Relaxed structures from a DFT study of CH2 on Te's site in free-standing monolayer 2H-MoTe2

They can include metastable forms and reference structures, such as a clean host or a free molecule. Learned potentials proposed many of the starting structures, and made any amorphous part.

A slab (CH2Mo36Te71, charge -1, net moment 1 μB), relaxed in r2SCAN+rVV10:
110
Lattice="21.2375 0 0 -10.6187 18.3922 0 0 0 20" pbc="T T F"
Te -0.068 2.004 7.895
Te 17.664 2.026 8.133
Te -1.76 5.082 8.15
Te 8.816 17.349 8.132
Te 7.092 2.045 8.178
Te 10.62 2.038 8.195
Te 14.145 2.034 8.184
Te 3.514 2.103 8.222
Te 1.809 5.056 8.223
Te 5.337 5.124 8.169
Te 8.859 5.107 8.214
Te 12.393 5.107 8.206
Te 15.929 5.104 8.175
Te -3.533 8.156 8.205
Te 0.006 8.159 8.171
Te 3.547 8.185 8.178
Te 7.082 8.184 8.214
Te 10.624 8.177 8.206
Te 14.163 8.174 8.208
Te -5.313 11.237 8.205
Te -1.777 11.23 8.201
Te 1.763 11.228 8.208
Te 5.306 11.243 8.195
Te 8.85 11.244 8.205
Te 12.391 11.243 8.209
Te -7.091 14.319 8.204
Te -3.551 14.303 8.201
Te -0.014 14.296 8.195
Te 3.521 14.294 8.192
Te 7.064 14.298 8.184
Te 10.615 14.307 8.175
Te 5.274 17.35 8.154
Te -8.867 17.392 8.15
Te -5.319 17.383 8.171
Te -1.783 17.37 8.207
Te 1.752 17.359 8.192
Mo 3.522 0.001 9.947
Mo -0.057 0.127 9.871
Mo 1.479 2.896 9.914
Mo -1.688 2.953 9.872
Mo -0.008 6.114 9.948
Mo 7.049 18.374 9.926
Mo 7.053 0.012 9.985
Mo 10.616 0 9.991
Mo 8.857 3.044 9.995
Mo 5.38 3.116 9.98
Mo 12.39 3.054 9.99
Mo 15.929 3.062 9.959
Mo 7.082 6.132 9.997
Mo 10.63 6.136 10
Mo 14.175 6.121 9.991
Mo 17.713 6.079 9.969
Mo 3.62 6.167 9.98
Mo -5.302 9.19 9.998
Mo -1.753 9.177 9.985
Mo 1.767 9.167 9.986
Mo 5.295 9.213 9.995
Mo 8.86 9.203 10
Mo 12.39 9.196 10.002
Mo -7.08 12.27 9.998
Mo -3.547 12.256 9.996
Mo -0.012 12.258 9.993
Mo 3.539 12.259 9.991
Mo 7.071 12.268 9.99
Mo 10.619 12.28 9.991
Mo -1.778 15.318 9.993
Mo 1.754 15.317 9.988
Mo 5.295 15.33 9.974
Mo 8.847 15.329 9.958
Mo -5.317 15.35 9.985
Mo 12.352 15.364 9.969
Mo 3.536 18.378 9.974
C -0.226 1.912 11.078
H 0.73 2.462 11.517
Te 17.753 2.028 11.706
Te 3.465 2.089 11.676
Te -1.719 4.973 11.717
Te 1.772 5.02 11.675
Te 8.864 17.425 11.706
Te -8.94 17.481 11.716
Te 7.077 2.042 11.796
Te 10.626 2.036 11.791
Te 14.178 2.032 11.766
Te 5.321 5.115 11.804
Te 8.855 5.102 11.782
Te 12.402 5.1 11.784
Te 15.952 5.082 11.774
Te -3.518 8.127 11.767
Te 0.004 8.121 11.774
Te 3.538 8.173 11.797
Te 7.077 8.183 11.782
Te 10.622 8.176 11.798
Te 14.168 8.165 11.788
Te -5.312 11.238 11.792
Te -1.774 11.22 11.783
Te 1.763 11.221 11.774
Te 5.307 11.249 11.791
Te 8.848 11.256 11.784
Te 12.386 11.252 11.788
Te -7.109 14.347 11.768
Te -3.558 14.311 11.782
Te -0.01 14.299 11.788
Te 3.535 14.306 11.778
Te 7.079 14.328 11.766
Te 10.608 14.338 11.774
Te -5.353 17.4 11.774
Te -1.789 17.373 11.774
Te 1.769 17.365 11.777
Te 5.317 17.374 11.761
H -0.562 1.721 12.105

A slab (CH2Mo36Te71, charge -1, net moment 1 μB), relaxed in r2SCAN+rVV10:
110
Lattice="21.2375 0 0 -10.6187 18.3922 0 0 0 20" pbc="T T F"
Te 0.001 1.929 7.916
Te 3.518 2.031 8.212
Te 17.722 2.031 8.213
Te 0.001 8.298 8.186
Te -8.822 17.317 8.206
Te 8.825 17.318 8.206
Te 7.059 2.049 8.303
Te 14.181 2.049 8.303
Te 10.62 2.052 8.311
Te -1.724 5.113 8.264
Te 1.727 5.114 8.264
Te 5.286 5.104 8.272
Te 8.843 5.104 8.312
Te 12.398 5.104 8.312
Te 15.954 5.104 8.272
Te -3.516 8.183 8.297
Te 3.519 8.183 8.297
Te 7.065 8.162 8.318
Te 10.62 8.159 8.314
Te 14.175 8.162 8.317
Te -5.302 11.235 8.302
Te 5.305 11.235 8.302
Te 8.845 11.219 8.309
Te 12.395 11.219 8.309
Te -1.773 11.279 8.306
Te 1.776 11.279 8.306
Te -7.068 14.283 8.288
Te -3.535 14.317 8.299
Te 0.001 14.331 8.298
Te 3.537 14.317 8.299
Te 7.071 14.283 8.288
Te 10.62 14.272 8.266
Te -5.298 17.362 8.258
Te -1.767 17.384 8.303
Te 1.77 17.384 8.303
Te 5.3 17.362 8.258
Mo 0.002 0.067 9.913
Mo -1.573 2.877 9.939
Mo 1.576 2.878 9.939
H 0.001 3.823 9.866
Mo 0.001 6.375 10.033
Mo 8.864 15.317 10.048
Mo 12.376 15.317 10.048
Mo -7.091 18.383 10.017
Mo 7.093 18.384 10.017
Mo 10.62 0.012 10.1
Mo 5.236 3.064 10.058
Mo 8.837 3.064 10.101
Mo 12.404 3.063 10.101
Mo 16.004 3.064 10.058
Mo -3.523 6.113 10.057
Mo 3.526 6.114 10.057
Mo 7.052 6.104 10.095
Mo 10.62 6.12 10.109
Mo 14.188 6.105 10.095
Mo -5.285 9.197 10.098
Mo -1.733 9.22 10.082
Mo 1.736 9.22 10.082
Mo 5.287 9.198 10.098
Mo 8.848 9.179 10.106
Mo 12.393 9.178 10.106
Mo -7.073 12.252 10.096
Mo -3.551 12.281 10.098
Mo 0.001 12.299 10.097
Mo 3.554 12.281 10.098
Mo 7.075 12.252 10.096
Mo 10.62 12.253 10.09
Mo -5.314 15.34 10.078
Mo -1.768 15.342 10.097
Mo 1.77 15.342 10.097
Mo 5.317 15.34 10.078
Mo -3.561 18.389 10.082
Mo 3.564 18.389 10.082
C 0.002 1.869 10.992
Te 3.376 2.032 11.811
Te 17.864 2.032 11.812
Te -1.672 4.998 11.759
Te 1.674 4.999 11.759
Te -8.916 17.435 11.783
Te 8.919 17.435 11.783
Te 7.013 2.049 11.862
Te 14.227 2.049 11.863
Te 10.62 2.051 11.894
Te 5.248 5.084 11.873
Te 8.83 5.1 11.895
Te 12.41 5.1 11.895
Te 15.992 5.084 11.873
Te -3.496 8.145 11.864
Te 3.499 8.145 11.864
Te 0.001 8.243 11.944
Te 7.055 8.156 11.886
Te 10.62 8.161 11.903
Te 14.185 8.156 11.886
Te -5.303 11.238 11.896
Te 5.306 11.238 11.896
Te 8.849 11.235 11.889
Te 12.391 11.235 11.889
Te -1.772 11.262 11.88
Te 1.775 11.262 11.88
Te -7.097 14.325 11.865
Te -3.552 14.329 11.885
Te 0.001 14.331 11.897
Te 3.555 14.329 11.885
Te 7.1 14.324 11.865
Te 10.62 14.319 11.863
Te -5.357 17.391 11.859
Te -1.785 17.389 11.885
Te 1.788 17.389 11.885
Te 5.36 17.391 11.859
H 0.002 1.899 12.084

A slab (CH2Mo36Te71, charge -1, net moment 1 μB), relaxed in HSE06:
110
Lattice="21.0747 0 0 -10.5374 18.2512 0 0 0 20" pbc="T T F"
Te -0.001 1.912 7.928
Te 3.49 2.011 8.206
Te 17.584 2.01 8.206
Te 0 8.241 8.177
Te -8.752 17.183 8.2
Te -5.256 17.226 8.248
Te 5.257 17.226 8.247
Te 8.753 17.183 8.2
Te 7.002 2.033 8.297
Te 10.538 2.036 8.299
Te 14.073 2.033 8.297
Te -1.708 5.067 8.274
Te 1.707 5.067 8.274
Te 5.245 5.063 8.262
Te 8.774 5.063 8.301
Te 12.301 5.063 8.301
Te 15.83 5.063 8.262
Te -3.488 8.117 8.292
Te 3.488 8.117 8.291
Te 7.008 8.097 8.307
Te 10.538 8.094 8.3
Te 14.067 8.097 8.308
Te -5.262 11.147 8.289
Te 5.263 11.147 8.288
Te 8.777 11.129 8.296
Te 12.3 11.129 8.296
Te -1.761 11.194 8.298
Te 1.762 11.194 8.297
Te -7.015 14.171 8.277
Te -3.508 14.206 8.289
Te 0 14.221 8.286
Te 3.51 14.207 8.288
Te 7.016 14.171 8.276
Te 10.538 14.16 8.253
Te -1.754 17.25 8.293
Te 1.755 17.25 8.292
Mo 0 0.058 9.904
Mo -1.572 2.842 9.935
Mo 1.57 2.843 9.935
H 0 3.782 9.871
Mo 5.193 3.043 10.044
Mo 15.883 3.043 10.044
Mo 3.506 6.064 10.045
Mo 17.568 6.064 10.045
Mo 0 6.343 10.027
Mo 8.796 15.193 10.03
Mo 12.28 15.194 10.03
Mo -7.031 18.238 10.004
Mo 7.031 18.239 10.004
Mo 10.538 0.012 10.083
Mo 8.77 3.04 10.083
Mo 12.305 3.04 10.083
Mo 6.997 6.053 10.078
Mo 10.538 6.074 10.089
Mo 14.078 6.053 10.078
Mo -5.245 9.128 10.081
Mo 5.245 9.128 10.08
Mo 8.781 9.105 10.085
Mo 12.295 9.105 10.086
Mo -1.721 9.153 10.068
Mo 1.721 9.154 10.068
Mo -7.018 12.154 10.076
Mo -3.528 12.186 10.08
Mo 0.001 12.208 10.08
Mo 3.529 12.186 10.079
Mo 7.02 12.154 10.075
Mo 10.538 12.156 10.069
Mo -5.274 15.221 10.06
Mo -1.754 15.224 10.079
Mo 1.755 15.224 10.079
Mo 5.276 15.221 10.06
Mo -3.535 18.244 10.066
Mo 3.536 18.244 10.065
C -0.001 1.842 10.983
Te -1.663 4.959 11.735
Te 1.662 4.96 11.735
Te 3.357 2.009 11.796
Te 6.959 2.033 11.836
Te 14.116 2.032 11.836
Te 17.717 2.008 11.797
Te -3.471 8.082 11.841
Te 3.472 8.083 11.84
Te -7.044 14.21 11.838
Te 7.045 14.21 11.838
Te 10.538 14.203 11.837
Te -8.845 17.293 11.761
Te -5.313 17.253 11.838
Te 5.313 17.252 11.838
Te 8.845 17.293 11.76
Te 10.537 2.034 11.87
Te 5.211 5.044 11.855
Te 15.864 5.044 11.855
Te 8.763 5.061 11.87
Te 12.312 5.061 11.87
Te 7.001 8.091 11.858
Te 10.538 8.098 11.877
Te 14.074 8.092 11.859
Te 0 8.194 11.931
Te 8.781 11.145 11.86
Te 12.295 11.145 11.861
Te -5.265 11.151 11.871
Te -1.761 11.18 11.856
Te 1.762 11.18 11.856
Te 5.266 11.151 11.871
Te -3.526 14.218 11.859
Te 0.001 14.222 11.873
Te 3.527 14.218 11.858
Te -1.771 17.255 11.86
Te 1.772 17.255 11.86
H -0.001 1.878 12.072

A slab (CH2Mo36Te71, charge -2), relaxed in r2SCAN+rVV10:
110
Lattice="21.2375 0 0 -10.6187 18.3922 0 0 0 20" pbc="T T F"
Te -0.093 1.99 7.884
Te 17.642 2.011 8.124
Te 8.795 17.339 8.125
Te 7.102 2.039 8.167
Te 10.62 2.031 8.198
Te 14.136 2.025 8.181
Te -1.754 5.07 8.159
Te 5.352 5.132 8.17
Te 8.862 5.1 8.222
Te 12.395 5.104 8.211
Te 15.936 5.097 8.187
Te 0.009 8.144 8.182
Te -3.528 8.151 8.213
Te 3.547 8.196 8.164
Te 7.078 8.188 8.222
Te 10.624 8.176 8.208
Te 14.167 8.173 8.217
Te -5.314 11.236 8.215
Te -1.781 11.223 8.21
Te 1.756 11.22 8.218
Te 5.3 11.246 8.196
Te 8.848 11.247 8.208
Te 12.393 11.246 8.217
Te -7.092 14.326 8.212
Te -3.558 14.303 8.21
Te -0.023 14.291 8.199
Te 3.51 14.29 8.191
Te 7.053 14.294 8.18
Te 10.613 14.316 8.184
Te 5.259 17.341 8.152
Te -8.873 17.403 8.157
Te -5.33 17.393 8.182
Te -1.793 17.367 8.218
Te 1.742 17.352 8.192
Te 3.511 2.138 8.265
Te 1.839 5.04 8.262
Mo 21.141 0.12 9.87
Mo 1.412 2.863 9.931
Mo 19.521 2.917 9.869
Mo 7.031 18.365 9.922
Mo 3.518 0.01 9.958
Mo 7.048 0.023 9.992
Mo 8.856 3.025 9.998
Mo 12.391 3.046 9.991
Mo 15.917 3.04 9.959
Mo 5.44 3.131 9.987
Mo 0.001 6.107 9.959
Mo 7.088 6.134 9.999
Mo 10.634 6.137 10.002
Mo 14.176 6.118 9.995
Mo 17.723 6.077 9.975
Mo 3.664 6.212 9.986
Mo -5.297 9.188 10.006
Mo -1.752 9.172 9.994
Mo 1.775 9.156 9.992
Mo 5.277 9.221 9.996
Mo 8.863 9.206 10.001
Mo 12.389 9.195 10.006
Mo -7.079 12.275 10.005
Mo -3.55 12.255 10.005
Mo -0.019 12.257 9.999
Mo 3.534 12.262 9.993
Mo 7.065 12.272 9.989
Mo 10.617 12.283 9.993
Mo -1.783 15.312 9.999
Mo 1.745 15.312 9.99
Mo 5.284 15.322 9.971
Mo 8.823 15.328 9.957
Mo -5.321 15.354 9.994
Mo 12.355 15.374 9.973
Mo -0.003 18.386 9.994
Mo 3.523 18.371 9.973
C -0.268 1.888 11.08
H 0.711 2.457 11.519
Te 17.734 2.011 11.71
Te 3.468 2.128 11.653
Te -1.712 4.948 11.713
Te 1.81 5.007 11.653
Te 8.84 17.417 11.708
Te -8.958 17.497 11.713
Te 7.09 2.039 11.819
Te 10.628 2.03 11.792
Te 14.171 2.022 11.769
Te 5.34 5.126 11.813
Te 8.859 5.096 11.779
Te 12.403 5.095 11.784
Te 15.956 5.07 11.769
Te -3.513 8.12 11.776
Te 0.01 8.108 11.78
Te 3.541 8.187 11.819
Te 7.073 8.189 11.776
Te 10.621 8.175 11.799
Te 14.169 8.162 11.791
Te -5.314 11.237 11.799
Te -1.775 11.215 11.79
Te 1.76 11.216 11.772
Te 5.303 11.253 11.79
Te 8.845 11.258 11.782
Te 12.383 11.255 11.789
Te -3.563 14.312 11.79
Te -0.015 14.295 11.793
Te 3.526 14.304 11.779
Te 7.067 14.325 11.767
Te 10.6 14.347 11.768
Te -7.113 14.354 11.775
Te -5.361 17.411 11.78
Te -1.795 17.372 11.774
Te 1.763 17.358 11.779
Te 5.304 17.366 11.758
H -0.585 1.709 12.116

A slab (CH2Mo36Te71, charge -2, net moment 2 μB), relaxed in r2SCAN+rVV10:
110
Lattice="21.2375 0 0 -10.6187 18.3922 0 0 0 20" pbc="T T F"
Te -0.064 2.007 7.892
Te 17.667 2.026 8.135
Te -8.866 17.391 8.149
Te 8.82 17.351 8.135
Te 7.1 2.042 8.179
Te 10.624 2.039 8.203
Te 14.148 2.035 8.186
Te 3.518 2.101 8.225
Te -1.759 5.082 8.15
Te 1.81 5.061 8.224
Te 5.332 5.121 8.186
Te 8.859 5.107 8.221
Te 12.394 5.108 8.213
Te 15.931 5.104 8.182
Te -3.53 8.155 8.208
Te 0.01 8.161 8.179
Te 3.549 8.192 8.179
Te 7.083 8.182 8.221
Te 10.625 8.177 8.212
Te 14.164 8.174 8.215
Te -5.312 11.237 8.216
Te -1.774 11.23 8.209
Te 1.766 11.231 8.213
Te 5.309 11.245 8.202
Te 8.851 11.243 8.212
Te 12.392 11.244 8.216
Te -7.09 14.321 8.208
Te -3.549 14.305 8.209
Te -0.01 14.298 8.201
Te 3.525 14.296 8.198
Te 7.067 14.298 8.186
Te 10.617 14.308 8.181
Te -5.315 17.385 8.179
Te -1.779 17.37 8.213
Te 1.756 17.361 8.198
Te 5.277 17.351 8.16
Mo 3.516 -0.001 9.948
Mo -0.053 0.133 9.869
Mo 1.48 2.899 9.911
Mo -1.681 2.951 9.87
Mo -0.011 6.11 9.948
Mo 7.054 18.377 9.926
Mo 7.062 0.017 9.988
Mo 10.62 0 9.995
Mo 8.857 3.043 9.999
Mo 5.389 3.096 9.982
Mo 12.397 3.054 9.994
Mo 15.931 3.058 9.961
Mo 7.084 6.132 10.001
Mo 10.63 6.138 10.005
Mo 14.177 6.121 9.995
Mo 17.719 6.08 9.971
Mo 3.607 6.183 9.983
Mo -5.296 9.185 10.002
Mo -1.754 9.175 9.988
Mo 1.777 9.171 9.989
Mo 5.294 9.213 9.999
Mo 8.862 9.201 10.005
Mo 12.391 9.196 10.007
Mo -7.081 12.277 10.002
Mo -3.544 12.258 10.001
Mo -0.007 12.261 9.996
Mo 3.542 12.261 9.995
Mo 7.074 12.272 9.994
Mo 10.62 12.281 9.995
Mo -1.772 15.32 9.996
Mo 1.759 15.32 9.992
Mo 5.302 15.329 9.976
Mo 8.845 15.331 9.96
Mo -5.32 15.351 9.988
Mo 12.355 15.369 9.97
Mo 3.539 18.383 9.976
C -0.221 1.915 11.078
H 0.738 2.466 11.513
Te 17.759 2.029 11.704
Te 3.464 2.087 11.673
Te -1.716 4.971 11.716
Te 1.771 5.022 11.674
Te 8.869 17.429 11.703
Te -8.941 17.484 11.716
Te 7.083 2.039 11.803
Te 10.63 2.037 11.791
Te 14.182 2.033 11.769
Te 5.315 5.111 11.794
Te 8.855 5.102 11.784
Te 12.404 5.1 11.785
Te 15.956 5.081 11.772
Te -3.514 8.125 11.77
Te 0.009 8.121 11.77
Te 3.538 8.179 11.803
Te 7.077 8.182 11.783
Te 10.624 8.176 11.8
Te 14.171 8.165 11.79
Te -5.311 11.238 11.79
Te -1.77 11.22 11.782
Te 1.766 11.224 11.775
Te 5.31 11.251 11.791
Te 8.85 11.256 11.785
Te 12.387 11.254 11.789
Te -3.557 14.313 11.782
Te -0.006 14.301 11.789
Te 3.539 14.309 11.779
Te 7.083 14.33 11.769
Te 10.609 14.342 11.772
Te -7.109 14.351 11.77
Te -5.351 17.404 11.77
Te -1.785 17.374 11.775
Te 1.773 17.367 11.779
Te 5.322 17.377 11.759
H -0.552 1.727 12.108

A slab (CH2Mo36Te71), relaxed in HSE06:
110
Lattice="21.0747 0 0 -10.5374 18.2512 0 0 0 20" pbc="T T F"
Te 0.001 2.03 7.938
Te 17.564 2.026 8.14
Te -1.755 5.058 8.146
Te -8.792 17.245 8.145
Te 8.779 17.241 8.141
Te 3.491 2.03 8.167
Te 7.012 2.027 8.189
Te 10.531 2.028 8.187
Te 14.048 2.027 8.182
Te 1.746 5.051 8.166
Te 5.263 5.068 8.166
Te 8.775 5.069 8.196
Te 12.289 5.069 8.193
Te 15.801 5.071 8.164
Te -3.518 8.102 8.189
Te -0.008 8.119 8.159
Te 3.505 8.102 8.19
Te 7.02 8.109 8.195
Te 10.534 8.111 8.192
Te 14.045 8.111 8.195
Te -5.278 11.149 8.192
Te -1.766 11.151 8.19
Te 1.75 11.151 8.19
Te 5.264 11.15 8.187
Te 8.777 11.152 8.194
Te 12.289 11.151 8.195
Te -7.038 14.197 8.19
Te -3.52 14.19 8.19
Te -0.008 14.192 8.185
Te 3.505 14.191 8.187
Te 7.022 14.196 8.181
Te 10.534 14.192 8.164
Te -5.267 17.228 8.159
Te -1.763 17.235 8.19
Te 1.747 17.235 8.187
Te 5.253 17.23 8.152
Mo -0.005 0.145 9.871
Mo -1.635 2.965 9.871
Mo 1.611 2.96 9.904
Mo 15.824 3.053 9.947
Mo -0.01 6.083 9.933
Mo 8.799 15.22 9.947
Mo -7.032 18.243 9.932
Mo 7.016 18.248 9.922
Mo 10.531 0.004 9.975
Mo 8.773 3.037 9.976
Mo 12.291 3.037 9.974
Mo 5.241 3.057 9.961
Mo 17.565 6.048 9.954
Mo 3.51 6.053 9.961
Mo 7.004 6.073 9.977
Mo 10.533 6.086 9.981
Mo 14.057 6.076 9.974
Mo -1.753 9.112 9.968
Mo 1.737 9.111 9.968
Mo 5.26 9.123 9.976
Mo 8.78 9.122 9.981
Mo 12.285 9.122 9.983
Mo 15.804 9.121 9.979
Mo -3.525 12.162 9.978
Mo -0.008 12.167 9.975
Mo 3.511 12.161 9.975
Mo 7.018 12.169 9.974
Mo 10.534 12.179 9.974
Mo 14.043 12.169 9.979
Mo -5.279 15.221 9.968
Mo -1.762 15.204 9.975
Mo 1.746 15.205 9.973
Mo 5.266 15.221 9.961
Mo 12.262 15.232 9.954
Mo -3.536 18.245 9.968
Mo 3.52 18.244 9.962
C -0.14 1.948 11.032
H 0.812 2.499 11.477
Te 3.443 2.018 11.698
Te 6.997 2.026 11.749
Te 14.077 2.027 11.742
Te 17.644 2.031 11.69
Te -1.718 4.968 11.703
Te 1.712 5.017 11.699
Te -3.504 8.076 11.748
Te 3.496 8.09 11.748
Te -7.053 14.222 11.747
Te 7.037 14.221 11.742
Te 5.289 17.25 11.745
Te -8.851 17.323 11.703
Te 8.823 17.308 11.689
Te 10.534 2.027 11.764
Te 5.248 5.059 11.769
Te 8.771 5.065 11.762
Te 12.297 5.064 11.761
Te 15.821 5.053 11.755
Te -0.01 8.084 11.753
Te 7.015 8.106 11.762
Te 10.532 8.11 11.773
Te 14.05 8.103 11.765
Te -5.277 11.15 11.768
Te -1.763 11.142 11.758
Te 1.749 11.143 11.756
Te 5.265 11.153 11.764
Te 8.777 11.161 11.761
Te 12.286 11.159 11.765
Te -3.527 14.197 11.758
Te -0.006 14.193 11.764
Te 3.515 14.199 11.753
Te 10.53 14.219 11.755
Te -5.299 17.244 11.753
Te -1.77 17.238 11.755
Te 1.76 17.239 11.754
H -0.459 1.763 12.062

A slab (CH2Mo36Te71, charge -1, net moment 1 μB), relaxed in HSE06:
110
Lattice="21.0747 0 0 -10.5374 18.2512 0 0 0 20" pbc="T T F"
Te -0.07 1.984 7.899
Te 17.532 2.012 8.137
Te -1.744 5.044 8.148
Te 5.232 17.22 8.149
Te 8.745 17.215 8.128
Te 7.041 2.023 8.171
Te 10.538 2.024 8.192
Te 14.037 2.021 8.182
Te 3.49 2.073 8.22
Te 1.798 5.014 8.233
Te 5.294 5.08 8.18
Te 8.785 5.068 8.214
Te 12.296 5.068 8.2
Te 15.805 5.065 8.168
Te -3.504 8.092 8.203
Te 0.01 8.099 8.168
Te 3.523 8.139 8.166
Te 7.025 8.127 8.208
Te 10.539 8.113 8.201
Te 14.053 8.11 8.202
Te -5.272 11.148 8.197
Te -1.762 11.144 8.196
Te 1.749 11.146 8.206
Te 5.266 11.166 8.189
Te 8.781 11.159 8.199
Te 12.295 11.154 8.201
Te -7.036 14.206 8.198
Te -3.522 14.19 8.196
Te -0.013 14.189 8.189
Te 3.494 14.189 8.188
Te 7.01 14.192 8.18
Te 10.533 14.195 8.166
Te -5.274 17.243 8.165
Te -1.768 17.235 8.204
Te 1.738 17.229 8.189
Te -8.8 17.255 8.15
Mo -0.063 0.118 9.863
Mo -1.669 2.936 9.867
Mo 1.468 2.853 9.91
Mo 15.805 3.045 9.949
Mo -0.016 6.073 9.94
Mo 8.783 15.21 9.946
Mo -7.036 18.24 9.939
Mo 6.992 18.23 9.917
Mo 7 0.007 9.975
Mo 10.535 0.002 9.981
Mo 8.785 3.017 9.985
Mo 12.293 3.033 9.979
Mo 5.344 3.069 9.972
Mo 17.573 6.028 9.958
Mo 7.027 6.097 9.987
Mo 10.549 6.088 9.989
Mo 14.066 6.074 9.979
Mo 3.584 6.154 9.973
Mo -5.263 9.119 9.984
Mo -1.734 9.109 9.974
Mo 1.756 9.101 9.976
Mo 8.789 9.135 9.988
Mo 12.294 9.124 9.988
Mo 5.257 9.156 9.985
Mo -7.025 12.172 9.983
Mo -3.52 12.159 9.983
Mo -0.013 12.168 9.981
Mo 3.514 12.17 9.98
Mo 7.017 12.177 9.978
Mo 10.537 12.186 9.976
Mo -5.274 15.229 9.972
Mo -1.762 15.199 9.981
Mo 1.74 15.202 9.977
Mo 5.253 15.217 9.962
Mo 12.254 15.237 9.955
Mo 3.509 18.238 9.963
C -0.227 1.888 11.076
H 0.734 2.423 11.514
Te 14.069 2.019 11.748
Te 17.617 2.014 11.686
Te 3.443 2.056 11.665
Te -1.708 4.943 11.703
Te 1.761 4.98 11.653
Te -3.491 8.065 11.745
Te -7.054 14.231 11.745
Te 7.026 14.221 11.746
Te 5.274 17.243 11.746
Te -8.871 17.336 11.694
Te 8.792 17.287 11.691
Te 7.027 2.019 11.785
Te 10.544 2.022 11.773
Te 15.826 5.046 11.759
Te 5.281 5.072 11.778
Te 8.784 5.064 11.762
Te 12.307 5.063 11.766
Te 0.006 8.064 11.759
Te 3.513 8.13 11.792
Te 7.021 8.128 11.767
Te 10.539 8.114 11.777
Te 14.058 8.103 11.768
Te -5.272 11.149 11.772
Te -1.76 11.135 11.764
Te 1.749 11.141 11.754
Te 5.268 11.173 11.775
Te 8.781 11.171 11.764
Te 12.291 11.164 11.766
Te -3.529 14.197 11.762
Te -0.01 14.191 11.771
Te 3.507 14.201 11.76
Te 10.526 14.224 11.756
Te -1.774 17.237 11.755
Te 1.755 17.234 11.759
Te -5.307 17.257 11.758
H -0.564 1.703 12.101

A slab (CH2Mo36Te71, charge -1, net moment 1 μB), relaxed in HSE06:
110
Lattice="21.0747 0 0 -10.5374 18.2512 0 0 0 20" pbc="T T F"
Te -0.062 1.988 7.9
Te 17.54 2.017 8.138
Te -1.737 5.049 8.146
Te 8.752 17.22 8.13
Te 7.049 2.026 8.17
Te 10.545 2.029 8.192
Te 14.044 2.026 8.181
Te 3.497 2.074 8.218
Te 1.805 5.018 8.233
Te 5.298 5.083 8.182
Te 8.792 5.073 8.211
Te 12.304 5.073 8.2
Te 15.812 5.071 8.168
Te -3.497 8.097 8.204
Te 0.017 8.105 8.168
Te 3.529 8.149 8.161
Te 7.031 8.132 8.208
Te 10.546 8.118 8.202
Te 14.06 8.115 8.203
Te -1.755 11.15 8.196
Te -5.265 11.153 8.2
Te 1.756 11.153 8.206
Te 5.274 11.172 8.19
Te 8.788 11.164 8.2
Te 12.302 11.159 8.204
Te -7.029 14.21 8.2
Te -3.515 14.194 8.198
Te -0.006 14.194 8.19
Te 3.502 14.195 8.188
Te 7.018 14.198 8.182
Te 10.54 14.199 8.169
Te -5.266 17.246 8.167
Te -1.76 17.239 8.203
Te 1.746 17.234 8.189
Te 5.24 17.225 8.151
Te -8.793 17.258 8.153
Mo -0.057 0.123 9.865
Mo -1.661 2.943 9.867
Mo 1.477 2.856 9.91
Mo 15.812 3.05 9.949
Mo -0.01 6.078 9.939
Mo 8.789 15.216 9.949
Mo -7.029 18.244 9.94
Mo 7 18.235 9.918
Mo 7.009 0.011 9.975
Mo 10.542 0.006 9.981
Mo 8.791 3.023 9.984
Mo 12.301 3.039 9.979
Mo 5.351 3.065 9.971
Mo 17.581 6.032 9.958
Mo 7.036 6.102 9.986
Mo 10.555 6.091 9.988
Mo 14.073 6.079 9.979
Mo 3.587 6.17 9.971
Mo -5.257 9.123 9.986
Mo -1.727 9.115 9.974
Mo 1.764 9.107 9.975
Mo 8.795 9.141 9.988
Mo 12.301 9.129 9.99
Mo 5.263 9.161 9.984
Mo -7.018 12.177 9.986
Mo -3.513 12.163 9.985
Mo -0.007 12.174 9.982
Mo 3.521 12.177 9.981
Mo 7.026 12.183 9.979
Mo 10.544 12.189 9.979
Mo -5.267 15.232 9.974
Mo -1.755 15.204 9.982
Mo 1.748 15.207 9.978
Mo 5.26 15.222 9.964
Mo 12.262 15.241 9.958
Mo 3.516 18.244 9.964
C -0.22 1.894 11.075
H 0.742 2.428 11.516
Te 14.076 2.024 11.749
Te 17.624 2.02 11.686
Te 3.451 2.058 11.667
Te -1.7 4.948 11.704
Te 1.768 4.986 11.65
Te -3.483 8.069 11.745
Te -7.047 14.236 11.748
Te 7.033 14.226 11.748
Te 5.281 17.248 11.747
Te -8.864 17.34 11.696
Te 8.799 17.292 11.693
Te 7.036 2.023 11.786
Te 10.551 2.027 11.772
Te 5.285 5.076 11.772
Te 8.79 5.069 11.763
Te 12.313 5.067 11.766
Te 15.834 5.05 11.759
Te 0.014 8.069 11.757
Te 3.52 8.139 11.794
Te 7.026 8.132 11.766
Te 10.545 8.118 11.777
Te 14.066 8.107 11.769
Te -1.752 11.14 11.766
Te 1.756 11.146 11.754
Te -5.264 11.153 11.773
Te 5.275 11.178 11.775
Te 8.788 11.175 11.767
Te 12.298 11.168 11.768
Te -3.521 14.202 11.763
Te -0.002 14.196 11.772
Te 3.514 14.206 11.761
Te 10.533 14.228 11.758
Te -1.766 17.242 11.757
Te 1.762 17.239 11.76
Te -5.299 17.261 11.759
H -0.559 1.71 12.1
